First-principles data

Q: What does isotropic Eliashberg theory in PBEsol, with spin-orbit coupling give for AcMg (Pm-3m)?
A: The superconducting temperature by isotropic Eliashberg theory, with spin-orbit coupling is 0.9 K.